Simulation summary

Calculations on Bi2IrCa [P4/nmm] with r²SCAN+rVV10 yield a unscreened plasma energy of free electrons of 5.31 eV, a least unscreened plasma energy over polarisations of 2.33 eV, a lowest plasmon of 14.13 eV, a plasmonic quality −ε1/ε2 at 633 nm of 0.20, a sunlight absorbed by an opaque piece of 35 % and a daylight through a 10 nm film of 29 %.

Calculations on PuGaTl2Br6 [P21/c] with r²SCAN+U yield a site moments (Pu) of 4.81 μB.